{"formula": "rock-salt TiN", "case": "(110) face, 7.4 Å thin film", "xc": "WC", "density of states N(E) averaged over approximately EF ± 0.2 eV [states/eV per atom]": 0.486}
{"formula": "rhombohedral ordered In0.4Ga0.6As", "sg": "R3m, No. 160", "case": "(11-20) face, 4.1 Å thin film", "xc": "DFT (PBEsol)", "computed band gap [eV]": 1.50, "experiment": "In0.4Ga0.6As (alloy, F-43m): band gap 0.9 eV (polycrystal, direct, n-type, extrapolated to 0 K, optical absorption)"}
{"formula": "hexagonal Ti2Zr", "sg": "P-6m2, No. 187", "case": "(11-20) face, 9.4 Å thin film", "xc": "DFT (r2SCAN)", "average nearest-neighbor distance ⟨dNN⟩ [Å]": 2.777, "film thickness measured between the outermost atomic centers [Å]": 7.378, "separation of the closest pair of atoms [Å]": 2.685}
{"formula": "trigonal ordered Ge0.25Si1.75C", "sg": "P3m1, No. 156", "xc": "r²SCAN+rVV10", "density of states N(E) averaged over approximately EF ± 0.4 eV [states/eV per atom]": 0.177}
{"formula": "rhombohedral TaTiC2", "sg": "R-3m, No. 166", "case": "N_i^{×}, 28-atom supercell, referenced to the pure elements", "xc": "DFT (PBEsol)", "E_f [eV]": 3.71}
{"formula": "monoclinic ordered Si0.5Sn0.5", "sg": "Cm, No. 8", "case": "Si_Sn^{×} (site 3 of 5), supercell of 30 atoms, under silicon-rich conditions", "xc": "AM05", "remark": "doubtful: it includes the strain energy of another functional's geometry", "E_f [eV]": -0.02}
{"formula": "orthorhombic TiZrHfGeO8", "sg": "P222, No. 16", "xc": "DFT (PBEsol)", "remark": "doubtful", "orientationally averaged effective hole mass (harmonic average) [m_e]": 2.447}
{"formula": "2H delafossite AlCuO2", "case": "(11-20) face, 7.1 Å thin film", "xc": "WC", "remark": "doubtful: it includes the strain energy of another functional's geometry", "specific surface energy [J/m^2]": 1.75}
{"formula": "Li2Zn", "sg": "R3m", "xc": "DFT (PBEsol)", "remark": "doubtful: it includes the strain energy of another functional's geometry", "formation energy per atom [eV/atom]": -0.04}
{"formula": "orthorhombic Pt2Si", "sg": "Pnma, No. 62", "case": "(010) face, 5.5 Å thin film", "xc": "DFT (PBEsol)", "remark": "doubtful", "density of states N(E) averaged over approximately EF ± 0.2 eV [states/eV per atom]": 0.344}
{"formula": "orthorhombic BC2N", "sg": "P2221, No. 17", "case": "(110) face, 10.2 Å thin film", "xc": "HSE06@PBE", "computed minimum direct band gap [eV]": 1.225}
{"formula": "cubic ordered Ta0.25Nb0.75", "sg": "Fm-3m, No. 225", "case": "(110) face, 7.0 Å thin film", "xc": "DFT (PBE)", "work function Φ [eV]": 4.64}
{"formula": "orthorhombic NiFe4", "sg": "Fmmm, No. 69", "xc": "EAM (force field)", "wavenumber of the lowest-lying optical phonon at the Brillouin zone centre (negative if imaginary) [cm⁻¹]": 27.90}
{"formula": "rhombohedral AlInMgO4", "sg": "R3m, No. 160", "case": "Mg_Al^{×}, 28-atom simulation cell", "xc": "DFT (LDA)", "computed largest Eg near the Fermi energy [eV]": 2.619, "computed gap between the highest occupied and lowest unoccupied levels [eV]": 0.000}
{"formula": "AlSn7Te8", "sg": "I4/mmm", "case": "far pair", "xc": "DFT (PBE)", "remark": "doubtful", "total magnetic moment per cell [Bohr magnetons]": 0.004}
{"formula": "triclinic Ta2ScYO8", "sg": "P1, No. 1", "xc": "DFT (PBE)", "electron effective mass [m_e]": 2.00}